cadmium(II) telluride (CdTe), Te_Cd, charge 0, atom: Cd with 4 Te at 2.76 to 2.88 Å, 4.6 Å from the defect | HSE06 ΔSCF on r2SCAN geometries (remark: such values missed their lab check, which had only other elements) | ΔEB(Cd 3d) relative to the perfect crystal: -0.20 eV